Calculated properties

| Formula | Symmetry | System | Functional | Remark | Result |
|---|---|---|---|---|---|
| 4H-carborundum | - | nearest-neighbor V_Si–Mg_Si pair, on the quasi-cubic site of Si and the quasi-cubic site of Si, net spin 0 μB at charge 0 and 1 μB at charge -1, in a metastable form at charge -1 | DD-r2SCAN | the same atoms are lower as another defect; the spin is unsure; may be a broken-symmetry spin state | mass-weighted lattice relaxation ΔQ between the 0 and -1 charge states 0.90 amu^½ Å; maximum ionic displacement between the 0 and -1 charge states 0.11 Å |
| tetragonal SrTiO3 | I4/mcm | Re on Ti's site, net spin 1 μB at charge +2 and 2 μB at charge +1 | HSE06 | depends on the cell's size; may include a distortion of the host itself | mass-weighted lattice relaxation ΔQ between the +2 and +1 charge states 1.55 amu^½ Å; maximum ionic displacement between the +2 and +1 charge states 0.09 Å |
| rocksalt magnesium monoxide | - | O_i, net spin 1 μB at charge -1 and 0 μB at charge -2 | r2SCAN | one charge is never the lowest (negative U) | mass-weighted lattice relaxation ΔQ between the -1 and -2 charge states 4.96 amu^½ Å; maximum ionic displacement between the -1 and -2 charge states 0.87 Å |
| wurtzite aluminium nitride | - | Na_Al, net spin 1 μB at charge -1 and 0 μB at charge -2 | DD-r2SCAN | - | mass-weighted lattice relaxation ΔQ between the -1 and -2 charge states 1.19 amu^½ Å; maximum ionic displacement between the -1 and -2 charge states 0.13 Å |
| interstitial O near the interface of Al2O3 on Si(001) | - | 1.9 Å into the Si from interface 2, the lower (001) face of Si against Al2O3, bonded to 2 Si at charge 0, bonded to 2 Si at charge -2 | HSE06 | one site in one model; a metastable level; includes a wider rearrangement of the stack; its rebonding leaves an atom further out short of a bond; not converged with the cell's size; its depth differs with its charge; this method missed its lab check | 1D configuration coordinate offset ΔQ, charge states -1/-2 3.0 amu^½ Å |
| diamond-cubic germanium | - | nearest-neighbor P_Ge–C_Ge pair, net spin 1 μB at charge 0 and 0 μB at charge -1 | DD-r2SCAN | the pair isn't bound at some charges | mass-weighted lattice relaxation ΔQ between the 0 and -1 charge states 1.42 amu^½ Å; maximum ionic displacement between the 0 and -1 charge states 0.15 Å |
| β-trisilicon tetranitride | - | nearest-neighbor V_N–C_Si pair, on the N site with 3 Si neighbours at a mean 1.73 Å, net spin 1 μB at charge 0 and 0 μB at charge -1, in a metastable form at charge -1 | DD-r2SCAN | - | mass-weighted lattice relaxation ΔQ between the 0 and -1 charge states 1.97 amu^½ Å; maximum ionic displacement between the 0 and -1 charge states 0.33 Å |
| zircon-type ZrSiO4 | - | V_Si, net spin 2 μB at charge 0 and 1 μB at charge -1 | HISS | the same atoms are lower as another defect | mass-weighted lattice relaxation ΔQ between the 0 and -1 charge states 2.70 amu^½ Å; maximum ionic displacement between the 0 and -1 charge states 0.36 Å |